amorphous SiO2 with 4.1 OH per nm², tetrakis(dimethylamido)hafnium adsorbed on a full inhibitor layer of 2,2,6,6-tetramethyl-3,5-heptanedione (enol) (bound by Hthd + OH* → C11H19O2* + H2O; 1.4 per nm²), 1.45 nm² cell, gas at 10 Pa | transition-state theory on ωB97M-V//r2SCAN+rVV10 (remark: not checked against measurements; one patch of a glass that a learned potential made; the reference layer relaxed to a lower form; the slab has a lower form; with estimated vibrations) | log10 of the fractional coverage of physisorbed or chemisorbed intact molecules in equilibrium with the gas at 250 °C, not counting reactions -6.3